Computed values

r2SCAN+rVV10//rev-vdW-DF2 gives Ru(CO)5(ads) on CO-precovered Ru(0001) with a CO areal density of 7.5 × 10^14 cm⁻² (slab area 1.59 × 10⁻¹⁴ cm² per cell) (remark: the same calculation in rev-vdW-DF2 missed its lab check on clean surfaces; a ligand is bound by another atom than usual; an adsorbed state may be short-lived; it may split as it lands) a ΔΔE_ads vs. clean surface (positive = weaker binding) of 0.93 eV.